Computed values

Crystal	Space group	System	Theory	Remark	Result
orthorhombic Ni1 Si3 Sr2	Pmm2	neutral Si_Ni center, 24-atom cell, from the pure elements	AM05	doubtful: it includes the strain energy of another functional's geometry	energy of formation 0.36 eV
trigonal Hf2 S2 Se4 Zr1	P-3m1	-	rVV10	-	calculated largest gap near EF 0.322 eV; calculated highest occupied to lowest unoccupied eigenvalue gap 0.322 eV